First-principles data

scalar-relativistic LDA run on free pair of neutral boron and indium atoms, lowest electronic state found, spin-unrestricted (remark: unlike r2SCAN's) finished: N↑ − N↓ at 0.35 Å separation = 0.00
r2SCAN with semicore states run on amorphous InGaZnO4 of low density (4.75 g/cm³), Zn atom (bonded to 3 O at 1.84 to 1.98 Å), defect-free, quenched sample 5 (remark: such values missed their lab check; a learned potential made the glass) finished: ⁶⁷Zn NQCC (C_Q) = 50.4 MHz